Computed values

At the PBEsol level, sodium lithium manganese telluride (NaLiMn<sub>3</sub>Te<sub>4</sub>) (Cm) shows an average distance from Na to its 6 nearest neighbors of 3.143 Å and an average distance from Li to its 6 nearest neighbors of 3.067 Å.